Calculated properties

Formula & Space group & Case & Method & Remark & Result \\
\hline
ZrTiSe$_4$ & I$\bar{4}$m2, tetragonal & - & GFN1-xTB (tight binding) & - & N(E) within ~0.2 eV of E$_F$ 0.533 states/eV per atom \\
HgSnSeTe & R3m, rhombohedral & - & PBE & - & N(E) within ~0.2 eV of E$_F$ 0.393 states/eV per atom \\
ε-FeSi-type nickel monosilicide & - & - & optB88-vdW & - & N(E) within ~0.2 eV of E$_F$ 0.327 states/eV per atom \\
Fe2Sb & P4/nmm & - & r2SCAN & - & N(E) within ~0.2 eV of E$_F$ 0.454 states/eV per atom; DOS spin polarization near E$_F$ -23.69 %; maximum local spin moment 2.853 μB \\
Ba$_3$Al$_2$Si$_2$ & Immm, orthorhombic & +3% biaxial strain parallel to (010), zero out-of-plane strain & PBE & - & N(E) within ~0.2 eV of E$_F$ 0.453 states/eV per atom \\
Nb$_4$MoN$_5$ & R$\bar{3}$m, rhombohedral & pressure: 5 GPa & PBEsol & doubtful & N(E) within ~0.2 eV of E$_F$ 0.481 states/eV per atom \\
simple cubic elemental bismuth & - & - & r2SCAN & - & N(E) within ~0.2 eV of E$_F$ 0.515 states/eV per atom; avg. Fermi velocity v$_F$ 17.77 10⁵ m/s \\
BiRuO3 & R3c & -1.5% biaxial strain in the (0001) plane & PBE & - & N(E) within ~0.2 eV of E$_F$ 0.723 states/eV per atom; E$_{strain}$ 5.006 meV per atom; direction-averaged in-plane stress σ$_{ip}$ (positive for tension) -4.097 GPa \\